Formula, Space group, Case, Method, Remark, Result
WCoSi(100) surface, Pnma, 6.0-Å-thick slab, PET-OMat-S (machine-learned potential), -, E_surf 3.13 J/m²
FeCo4, C2/m, -, GGA-PBEsol, -, length of lattice vector a 8.142 Å; lattice constant b 2.463 Å; unit cell dimension c 6.032 Å; mass per unit volume 9.176 g/cm³; ⟨d_NN⟩ 2.432 Å; conventional unit cell angle β 119.3 deg
Au2In3Sn, R3m, "neutral gold monovacancy (next to 7 In and 1 Sn), calculated in a cell of 24 atoms", PBE+D3, -, "near-Fermi-level density of states (DOS, window half-width ≈ 0.4 eV) 0.361 states/eV per atom"
Pt3SeS5, -, sheet, r²SCAN, doubtful, E_vac − E_VBM 6.64 eV